DFT results

HSE06 run on B1 F4 Tl1 (space group Pnma, orthorhombic), (001) slab, top layer F, then F and Tl, from the bulk band edges finished: electron affinity χ = 1.8 eV